r2SCAN run on CaFeOS (P2_1), +1.2% (100) biaxial strain finished: max. Γ phonon freq. (computed cell) = 579.1 cm^-1, largest single-site spin moment (m_max) = 3.178 μB, strain energy = 2.102 meV/atom, half-trace of the in-plane stress tensor (compression negative) = 1.593 GPa
PET-MAD-S 1.6 (machine-learned potential) run on Na2BF5 (I4_1/amd) finished: bulk modulus B0 = 37 GPa
LDA run on W3S5Te (Cm) (remark: doubtful: it includes the strain energy of another functional's geometry) finished: heat of formation = -0.9 eV per atom
PBEsol run on CsCaLaCl6 (P312) finished: Hill-averaged shear modulus GH = 4.35 GPa, modulus of elasticity (Hill average) = 11.61 GPa, elastic stiffness constant C11 = 24.54 GPa, elastic stiffness constant C12 = 15.29 GPa, elastic stiffness constant C13 = 8.02 GPa
PET-OMat-S (machine-learned potential) run on GaAl2As2Sb (I-4m2) finished: lowest optical-branch frequency at the BZ center (negative for an imaginary mode) = 65.23 cm^-1, Tr(κL)/3 at room temperature = 26.44 W/mK, κL perpendicular to c at room temperature = 29.18 W/mK, κl,avg (300 K, no isotope scattering) = 26.82 W/mK
sX-LDA run on SbNO (P-4) finished: computed bandgap energy = 1.8 eV
r2SCAN+D4 run on InSbSe3 (Cmc2_1), under uniaxial strain of +3% in the [100] direction finished: V/N = 27 Å³ per atom
r2SCANh run on HfSnPtSe3S3 (P1) finished: computed bandgap energy = 1.8 eV
vdW-DF3-opt1 run on Cu2HgSnSe2STe (Cm) finished: V/N = 25 Å³ per atom
PBEsol run on Ta2TiCo9 (P-3m1), +3% (0001) biaxial strain (remark: without LO-TO splitting) finished: highest-frequency Γ mode without LO–TO splitting = 285 cm^-1
PBEsol run on Zn5Ge (C2/m) finished: mean first-shell distance ⟨R⟩ for the Zn site = 2.828 Å
HSE06 run on ordered Hg0.2Zn0.8Te0.8S0.2 (I-4) finished: V/N = 28 Å³ per atom
PBEsol run on SrPdGa3 (I4mm) finished: bulk resistivity at room temperature = 17 μΩ·cm
PBEsol run on SrYAuSeTe2 (Cmcm) finished: V/N = 27 Å³ per atom
LDA run on HfPbGe2O8 (Cmmm) finished: V/N = 11 Å³ per atom
r2SCAN run on In2ScAl2N5 (R3m) finished: computed bandgap energy = 1.5 eV
PET-MAD-S 1.6 (machine-learned potential) run on Cu3PS4 (Pmn2_1), +1.6% (001) biaxial strain finished: strain energy = 4.254 meV/atom, half-trace of the in-plane stress tensor (compression negative) = 2.476 GPa
r2SCAN run on Sr2ZnNBi (P2_1/m) (remark: without LO-TO splitting) finished: highest-frequency Γ mode without LO–TO splitting = 612 cm^-1
HSE06 run on hcp Ni (remark: doubtful: the cell isn't fully relaxed) finished: lowest optical-branch frequency at the BZ center (negative for an imaginary mode) = 136.4 cm^-1
r2SCAN run on stannite Ag2ZnSiS4 finished: mass per unit volume = 4.373 g/cm3, mean nearest-neighbour (NN) spacing = 2.271 Å, lattice parameter a = 5.254 Å, lattice constant c = 12.03 Å, ⟨dNN⟩ (Zn site, 4-fold coordination) = 2.361 Å; vs measured: Ag2ZnSiS4 (monoclinic, Pc): density = 4.366 g/cm³ (calculated from X-ray cell)
rigid-ion Morse (force field) run on Mg2SiO4 (P-3m1), -1.2% uniaxial strain along [1-100] finished: strain energy = 0.533 meV/atom, applied uniaxial stress (σ > 0 for tension) = -1.358 GPa
r2SCAN+rVV10 run on ordered Nb0.5Ta0.5Mo2 (Cmmm) finished: density of electronic states g(E) within roughly 0.2 eV on either side of the Fermi level = 0.407 states/eV per atom
MACE-MPA-0 (machine-learned potential) run on Ba2VO4 (I4/mmm), +1% (100) biaxial strain finished: strain energy = 1.457 meV/atom, half-trace of the in-plane stress tensor (compression negative) = 1.466 GPa
MACE-MPA-0 (machine-learned potential) run on ZnPSe (Pmn21) finished: V/N = 20 Å³ per atom
r2SCAN run on LaBiO2Se (P2_1/m) finished: lowest optical-branch frequency at the BZ center (negative for an imaginary mode) = 60.44 cm^-1, mean high-frequency relative permittivity = 6.500, directionally averaged long-wavelength refractive index = 2.550
HSE06 run on TaRuCo (P6_3/mmc), +3% uniaxial deformation along [0001], cell otherwise fixed finished: density of electronic states g(E) within roughly 0.2 eV on either side of the Fermi level = 0.369 states/eV per atom, strain energy = 17.72 meV/atom, applied uniaxial stress (σ > 0 for tension) = 13.33 GPa
r2SCAN run on ordered Mg0.2Zn0.8S0.2Se0.8 (R3m), pressurized to 3 GPa finished: change in cell volume = -4.217 %
PBEsol run on ZrCdCu (P-6m2) finished: θD from elastic constants = 296.9 K
AM05 run on Fr2KScBr2Cl4 (I4/mmm) finished: computed minimum direct band gap = 3.743 eV
HSE06+BSE run on BaFI (P-6m2) finished: refractive index at 589 nm including excitonic effects = 2.092
r2SCAN run on Rb3NbSe4 (I-43m) finished: V/N = 36 Å³ per atom
BEEF-vdW run on RbLiZnS2 (C2/c) finished: heat of formation = -1.2 eV per atom